At the r²SCAN level, Ca2FeOsO6 (P21/m, no. 11) shows a volume of 11.4 A^3/atom.

According to r²SCAN, ScAgSi (P-62m, no. 189) has a volume of 17.6 A^3/atom.

According to r²SCAN, Re2Be3B (P63/mmc) has a volume of 9.3 A^3/atom.

At the GGA-PBE level, W2IrC (P-6m2, no. 187) shows a volume of 12.9 A^3/atom.